Q: What does DFT-r2SCAN give for Cd3SeTe2 (space group Imm2) (+1.5% biaxial (010) strain at constant perpendicular cell length)?
A: The theoretical energy band gap is 0.93 eV.